DFT results

Within PBE, ordered Cd0.5Hg0.5Te (No. 156) is found to have an a-axis length of 4.691 Å, a c of 30.75 Å, a mass per unit volume of 6.438 g cm⁻³, an average distance from each atom to its closest neighbor of 2.874 Å, a shortest Hg–neighbor distance in the first coordination shell of 2.877 Å and a longest Hg bond length in the first coordination shell of 2.888 Å.
B20 ruthenium monosilicide was studied in PBE, where its Poisson's ratio (Voigt–Reuss–Hill average) equals 0.284, its isotropic aggregate VP equals 6.712 km s⁻¹, its transverse sound velocity vt of the polycrystalline aggregate equals 3.684 km s⁻¹ and its elastic-constant Debye temperature TD equals 515.1 K.
Within PBEsol, Hf3Co3GeSi2 (P-6) (+4.5% shear strain between [11-20] and [0001]) is found to have a magnetic moment per atom of 0.0 μ_B/atom.
Within PBEsol, In3P2As (No. 156) is found to have a stiffness matrix element C44 of 26.49 GPa, a Poisson's ratio (Voigt–Reuss–Hill average) of 0.292, a Vickers hardness (empirical model) of 4.587 GPa, an isotropic aggregate VP of 4.520 km s⁻¹, a transverse sound velocity vt of the polycrystalline aggregate of 2.449 km s⁻¹ and an elastic-constant Debye temperature TD of 273.6 K.